Formula  Case  Functional  Remark  Energy of the initial state relative to the neutral dangling bond alone, H2 in the gas and an electron at the conduction edge of 4H-SiC [eV]
a C dangling bond (backed by three Si) near the interface of SiO2 on the polar faces of 4H-SiC  0.8 Å into the 4H-SiC from interface 2, the C face, (000-1), of 4H-SiC against SiO2, total charge -1, reaction: C-H + H in a bond of the channel → bare C + H2  HSE06  one path at one site in one model; the bonds that change differ from those named; only one step of a longer route, starting from an intermediate; this method missed its lab check  -2.70